[DFT (r2SCAN)] indium monophosphide, P_In–V_In pair, charge -1, atom: P with 3 In at 2.52 to 2.53 Å, 2.2 Å from the defect: QTAIM atomic charge of P in the ground state = -0.68 e, P Bader charge variation ΔQ with respect to the perfect lattice = 0.14 e
[DFT (r2SCAN)] WSi2 (I4/mmm), interstitial P, most stable site, P next to 4 Si and 3 W, host Si displaced off the lattice sites: q_Bader(P) = -1.50 e, QTAIM atomic basin volume of P = 14.8 Å^3
[DFT (r2SCAN)] gallium monophosphide, Zn_Ga defect, charge -1, atom: P with 3 Ga at 2.34 Å and 1 Zn at 2.35 Å, 2.3 Å from the defect: QTAIM atomic charge of P in the ground state = -0.80 e, P Bader charge variation ΔQ with respect to the perfect lattice = 0.00 e
[DFT (r2SCAN)] an extra P atom in amorphous Ti42Si8N50, relaxed from the largest voids, mean over sites (remark: a learned potential made the glass): electrons lost by P at its resting site (Bader analysis) = -1.32 e, volume enclosed by the zero-flux surfaces around P at its equilibrium site = 22.2 Å^3, on-site magnetic moment of phosphorus in its relaxed configuration = 0 μB, distance from P to its nearest neighbor at rest = 2.32 angstrom
[r2SCAN on r2SCAN+rVV10 geometries] hydroxyl-covered (0001) face of alpha-Al2O3 bearing 15.3 bridged OH groups per square nanometre, P atom (in a molecule with no bond to the surface; bonded to 3 O and C) of intact adsorbed BuPO3H2, coverage = 0.73/nm2: atoms-in-molecules (AIM) charge on P in the ground state = 3.52 e, final-state Bader charge of P, including the core-hole charge = 2.78 e, gain in QTAIM electron population of the adsorbate due to the core hole (exaggerates the charge transfer) = 0.11
[DFT (r2SCAN)] elemental tantalum (No. 229), P at a vacancy trap site, P adjacent to 14 Ta: q_Bader(P) = -1.35 e, QTAIM atomic basin volume of P = 19.9 Å^3
[DFT (r2SCAN)] niobium disilicide (No. 180), one P atom captured by the Nb monovacancy, P adjacent to 4 Nb and 9 Si, with off-site displacement of host Si: q_Bader(P) = -0.92 e, QTAIM atomic basin volume of P = 17.0 Å^3